Calculated properties

crystal & symmetry & system & method & remark & result \\
\hline
zincblende SiGe & - & - & HSEsol & - & theoretical direct gap Eg,dir 2.454 eV \\
CaGa2 & P63/mmc & (10-10) surface, 7.7 Å film & DFT-r2SCAN & doubtful & average DOS within approximately ±0.2 eV of the Fermi level 0.699 states/eV per atom \\
chalcopyrite CdGeAs2 & I-42d & (110) surface, 8.4 Å film & r2SCAN+D3(BJ)-ATM & - & electron affinity χ 4.40 eV \\
alpha-Sr2VO4 & I4/mmm & (001) surface, 12.6 Å film & DFT-PBEsol & - & surface energy γ 0.67 J/m^2 \\
AlBN2 & Cm & (010) surface, 4.0 Å film & DFT-PBE & - & average nearest-neighbor distance 1.526 angstrom; slab thickness d between the centres of the outermost atoms 3.030 angstrom; shortest nearest-neighbor distance 1.318 angstrom \\
Ta2Nb3C5 & R-3m & Bi substituting for Ta, 1 in 8 & PET-OMat-S (machine-learned potential) & - & substitution energy 7.59 eV \\
ReSTe & F-43m, #216 & (001) facet, 15.3 Å thick layer & RPBE & doubtful: it includes the strain energy of another functional's geometry & surface energy γ 0.35 J/m^2 \\
T2-MgAl2C2 & P-3m1 & - & DFT-r2SCAN & - & theoretical widest band gap in the vicinity of the Fermi level 2.127 eV; theoretical E_LUMO − E_HOMO 2.127 eV \\
hexagonal NiSe & P63/mmc, #194 & (10-10) facet, 9.4 Å thick layer & DFT (LDA) & - & theoretical band gap 0.00 eV \\
IrCuAl4 & I422, #97 & (100) facet, 6.0 Å thick layer & DFT-PBEsol & doubtful & average DOS within approximately ±0.2 eV of the Fermi level 0.354 states/eV per atom \\
SiSeS & I212121, #24 & - & DFT-PBE & - & G_VRH 16.57 GPa; E_VRH 39.72 GPa; formation energy referenced to the I-42d phases of SiS2 and SiSe2 6.863 meV per atom; Poisson's ratio (Hill) 0.198; polycrystalline longitudinal sound velocity 3.803 km s⁻¹; transverse sound velocity vt of the polycrystalline aggregate 2.333 km s⁻¹ \\
TiSnS4 & P-3m1, #164 & Sb substitutional on Ti, 1 out of 4 & PBEsol0 & - & theoretical widest band gap in the vicinity of the Fermi level 0.264 eV; theoretical E_LUMO − E_HOMO 0.000 eV \\
Sb4S3Se3 & P2/m, #10 & free-standing 2D crystal, 1 layer thick & HSE06@PBE & - & electron affinity χ 4.75 eV \\
InGaAl4N6 & Cm, #8 & neutral In-on-Al antisite defect (site 2 of 4), 36-atom supercell, referenced to the pure elements & PET-OMat-S+D3(BJ) (machine-learned potential) & - & formation energy E_f 3.45 eV \\
Zn2SeTe & P3m1, #156 & (11-20) facet, 6.2 Å thick layer & PBE+D3 & - & electron affinity χ 3.43 eV \\
yellow-phase CsPbI3 & - & - & DFT-r2SCAN & - & theoretical band gap 2.84 eV \\